{"formula": "Cd2PI(11-20) surface", "sg": "P3m1", "case": "t_film = 4.3 Å", "xc": "DFT (PBE)", "theoretical smallest direct gap [eV]": 2.702}
{"formula": "Si3N4", "case": "thin film exposing the (0001) face, slab thickness of about 7 Å", "xc": "HSE06@PBE", "theoretical smallest direct gap [eV]": 3.345}
{"formula": "WMoO6", "sg": "Pmn21", "case": "sheet, 1 layer", "xc": "DFT (PBE)", "theoretical smallest direct gap [eV]": 2.092}
{"formula": "In4Te2SeS", "sg": "Pm", "case": "free-standing 2D crystal, 2 ML", "xc": "HSE06@PBE", "theoretical smallest direct gap [eV]": 1.549}